Formula & Space group & Case & Method & Remark & E_form [eV] \\
\hline
MgTe & P4₂/mnm, no. 136 & neutral point defect V_Te, 32-atom cell, Mg-rich & r²SCAN+SOC & doubtful: it includes the strain energy of another functional's geometry & 1.97 \\
Ba4PtPdBr2 & P2/m & neutral Pd-on-Br antisite (site 2 of 2), 32-atom cell, from the pure elements & r²SCAN+SOC & doubtful: it includes the strain energy of another functional's geometry & 3.44 \\
GaIn₆As₆Sb & P1, no. 1 & neutral point defect V_As (site 3 of 6), 28-atom cell, from the pure elements & DFT (LDA) & doubtful: it includes the strain energy of another functional's geometry & 2.65 \\
Rh₃La₄ & I4̄3d, no. 220 & neutral point defect La_Rh, 28-atom cell, La-rich & DFT (PBEsol) & - & 1.14 \\